Simulation summary

According to DFT-r2SCAN, C40 VSi2 (P6422) has a mean imaginary dielectric constant ε₂ due to interband transitions at wavelengths of 800 to 2500 nm of 16.
At the DFT-r2SCAN level, hexagonal RaPb3O4 (radium lead oxide) (P-62c, #190) shows a me* of 0.38 m_e.
According to DFT-r2SCAN, V4Mo2Al3 (C2/m) has a G of 73.3 GPa, a Young modulus of 188 GPa, a lateral contraction ratio ν of 0.29, a density of 6.06 g/cm^3, a B of 146 GPa and an A^U of 0.92.
At the r2SCAN+U level, trigonal YCrWO6 (yttrium chromium tungsten oxide) (P-31c, #163) shows a mean atomic volume of 12.2 Å^3/atom.
According to r2SCAN+U, monoclinic CuMgMn3O8 (copper magnesium manganese oxide) (C2/m, #12) has a hole effective mass mh* at 26° from the (001) normal of 0.97 m_e, a m*h,b of 2.3 m_e and a hole effective mass at 6° from [10−1] of 9.1 m_e.
According to r2SCAN+rVV10, orthorhombic InAl4Se7 (indium aluminum selenide) (Pmn21, #31) has a hull distance of 82 meV atom⁻¹, a cohesive energy per atom of 3.90 eV atom⁻¹ and a density of 3.96 g/cm^3.
At the DFT-r2SCAN level, Li2RhGe2 (R-3m) shows a reflectivity at 450 nm of 49 %, a reflectivity at 550 nm of 50 %, a reflectivity at 633 nm of 57 % and a reflectivity at 650 nm of 57 %.
At the DFT-r2SCAN level, orthorhombic Co5Pt intermetallic (Amm2, #38) shows a number of 3d electrons per cobalt atom in filled states of 7.7, a centre of gravity of the occupied Co 3d states with respect to the Fermi energy of -2.72 eV, a number of 5d electrons per platinum atom in filled states of 9.0 and a centre of gravity of the occupied Pt 5d states with respect to the Fermi energy of -4.32 eV.